Computed values

monolayer SnS in the SnS-type structure, at -4% biaxial strain, uniform polarization reversal at fixed lattice, at the transition state by r2SCAN+rVV10 (remark: not checked against measurements) -> shortest Sn-S distance (Sn with 5 neighbors) 2.56 Å, longest Sn-S distance (Sn with 5 neighbors) 3.03 Å